DFT results

AFQMC gives Al₂PSbO₈ (space group Cmmm) a cohesive energy of 5.367 eV per atom.

AFQMC predicts that Cu₂HOCl (space group P4mm) has a cohesive energy of 3.352 eV per atom.

AFQMC gives chalcopyrite BeSiN2 (space group I-42d) a cohesive energy of 5.897 eV per atom.

AFQMC predicts that NaMgBN2 (space group I-4m2) has a cohesive energy of 4.475 eV per atom.

AFQMC predicts that InAlPAs (space group Cc) has a cohesive energy of 3.670 eV per atom.

AFQMC gives TeAsI (space group P3m1) a cohesive energy of 2.347 eV per atom.

AFQMC predicts that CsRbHCl (space group R3m) has a cohesive energy of 2.562 eV per atom.

AFQMC gives SrMg₂P₂ (space group P-3m1) a cohesive energy of 3.513 eV per atom.